{"compound": "Ba5Ta2O11", "space_group": "C2/c, #15", "method": "r²SCAN", "mean electron mass [electron masses]": 1.60}
{"compound": "Bi2Mo3O12", "space_group": "C2/c", "method": "r²SCAN", "mean electron mass [electron masses]": 3.60}
{"compound": "ThK2GeTe4", "space_group": "P2/m, #10", "method": "r2SCAN+rVV10", "mean electron mass [electron masses]": 0.84}
{"compound": "ZnInF5", "space_group": "C2/c", "method": "r²SCAN", "mean electron mass [electron masses]": 0.46}
{"compound": "In3K2CsF12", "space_group": "R-3m, #166", "method": "r²SCAN", "mean electron mass [electron masses]": 0.65}
{"compound": "OsO2F3", "space_group": "Pc, #7", "method": "r2SCAN+rVV10", "mean electron mass [electron masses]": 21.00}
{"compound": "Ra2BiCmO6", "space_group": "C2/m, #12", "method": "r²SCAN", "mean electron mass [electron masses]": 0.29}
{"compound": "ZrSrK2Se4", "space_group": "P2/m, #10", "method": "r2SCAN+rVV10", "mean electron mass [electron masses]": 0.68}